Computed values

Q: What does optB88-vdW give for Al1 Cu1 O2 in P4/mmm (remark: doubtful: it includes the strain energy of another functional's geometry)?
A: The E_f is -1.56 eV per atom.

Task: estimate the SevenNet-l3i5 (machine-learned potential) result for Cu1 Hf1 In1 O6 Ti1 in R3.
Answer: bulk modulus 127 GPa